formula; symmetry; method; E_form [eV atom⁻¹]; observed
cubic perovskite LiBaH3; -; r2SCAN; -0.6; -
Be4Ga2Ge3SiN10; P21; r2SCANh; -0.9; -
orthorhombic ZnGa2SiO6; Imma; r2SCAN; -2.3; -
orthorhombic NbCo2CdP3; Pmm2; r2SCAN+rVV10; -0.3; -
monoclinic Nd2CoMnO6; P2_1/c; HSE06; -2.6; -
tetragonal Bi2HgO6; P4_2/mnm; r2SCAN; -0.7; -
triclinic NiNbF8; P-1; r2SCAN+U+rVV10; -2.7; -
B4C; Cmc21; r2SCAN; -0.1; B4C (R-3m): formation enthalpy = -71 kJ/mol, or -0.147 eV/atom (298 K)